First-principles data

We ran r2SCAN on Ge₂As₂S₇ in Fdd2 and found that its density is 2.22 g/cm³, its energy above competing phases is 16 meV/atom and its cohesive energy is 3.39 eV/atom.

We ran r2SCAN on HfTa2Nb5 in P4/mmm and found that its shear modulus is 36 GPa and its Young's modulus is 101 GPa.

When the (101) surface of TaCu3Po4 in Fmm2 is calculated with r2SCAN, the surface energy is 0.33 J/m2.

When ordered In₀.₈Ga₀.₂Pb in P4/m is calculated with r2SCAN, the shear modulus is 5 GPa and the Young's modulus is 16 GPa.

When Tl₂Hg₂ZnS₄ in Pbcn is calculated with r²SCAN+rVV10, the volume is 25.0 Å³/atom.

We ran r2SCAN on the (0001) surface of Mg2ZnN2 in P3m1 (remark: may be polar) and found that its surface energy is 1.01 J/m2.

When Ru₂Ir₃Be in P4/mmm is calculated with r2SCAN, the density is 17.00 g/cm³, the energy above competing phases is 33 meV/atom, the cohesive energy is 6.49 eV/atom and the states at Fermi level is 0.71 per eV per atom.

We ran r2SCAN on a (100)-oriented GeSiB₇As₇ surface in Pmm2 and found that its surface energy is 1.44 J/m2.

We ran r²SCAN+U on K5CuO4 in P21/c and found that its bulk modulus is 24 GPa.

When MgSi₄C₄ in P6₃/mmc is calculated with HSE06, the magnetic moment is 0.00 μB/atom.

We ran r²SCAN+U, with HSE06's ε∞ on monoclinic FeNbO₄ in P2/c and found that its static dielectric constant is 29.4.

When the (114) surface of Ta2W3Si10 in I4/mmm is calculated with r²SCAN+rVV10, the surface energy is 2.84 J/m2.

We ran LDA on a (210)-oriented PtSbSe surface in P2₁3 and found that its work function is 4.91 eV.

When RuVO4 in P21/c (double counting: following, bands: r2scan, kelvin: 600) is calculated with r²SCAN+DMFT at 600 K, the resistivity's change with a tenth of the assumed scattering rate is 56 %.

We ran HSEsol on NaBi3S5 in P-1 and found that its calculated band gap is 1.80 eV.

We ran HSE06 on InPaO₄ in P4/mmm and found that its formation energy is -2.80 eV/atom.

We ran r²SCAN+rVV10 on a (010)-oriented ordered Rb₂Te₁.₅S₁.₅ surface in P1 and found that its surface energy is 0.27 J/m2.

When LiFeO2 in R-3m (temperature: 300) is calculated with Boltzmann equation in PET-OMat, on a structure that the potential relaxed and DFT didn't, the share of the lattice thermal conductivity that is tunnelling between modes at 300 K by the Boltzmann equation in a learned potential is 6.05 %, the share of the heat-carrying phonons' scattering that is by four-phonon collisions at 300 K by the Boltzmann equation in a learned potential is 16.1 %, the free path beyond which half of the heat is carried at 300 K by the Boltzmann equation in a learned potential is 10.3 nm, the lattice thermal conductivity along a at 300 K by the Boltzmann equation in a learned potential is 8.09 W/(m K), the lattice thermal conductivity along b at 300 K by the Boltzmann equation in a learned potential is 8.09 W/(m K) and the lattice thermal conductivity along c at 300 K by the Boltzmann equation in a learned potential is 3.60 W/(m K).

We ran r2SCAN on Pd₃B₂ in R3̄c and found that its bulk modulus is 172 GPa.

When Cd₂InAsS₂ in Cmc2₁ (bands: hse06, direction: fastest, kelvin: 300, field: 100, length: 50) is calculated with ensemble Monte Carlo (on r²SCAN's valleys corrected by HSE06), the mean velocity of electrons over their first 50 nm at 100 kV/cm is 3.98 10⁷ cm/s and the electron mobility along the field by Monte Carlo is 1400 cm²/(V s).

We ran HSE06 on KOH in Cmc2₁ and found that its calculated least direct gap is 5.76 eV.

When La₈Mg₂P₃S₆ in R3̄m is calculated with r²SCAN+rVV10, the volume is 24.7 Å³/atom.

We ran AMSET without the carriers' screening of phonons (r²SCAN's bands fitted to HSE06's, with spin-orbit coupling) on Au₂SbAsTe₂ in Cc (temperature: 600, bands: hse06, carriers: holes, doping: 19) and found that its rate at which polar phonons scatter holes in the pure crystal at 600 K is 14.1 per ps and its Seebeck coefficient with 10¹⁹ holes per cm³ at 600 K by AMSET is 417 μV/K.

We ran Boltzmann equation in r²SCAN+rVV10 on AgAlSe₂ in P2₁2₁2₁ (temperature: 300) and found that its mean lattice thermal conductivity at 300 K by the Boltzmann equation in r2SCAN is 0.37 W/(m K), its mean width of the phonons, as a share of their frequency, in r2SCAN with dispersion forces at 300 K is 5.8 % and its share of the lattice thermal conductivity that is tunnelling between modes in r2SCAN with dispersion forces at 300 K is 59 %.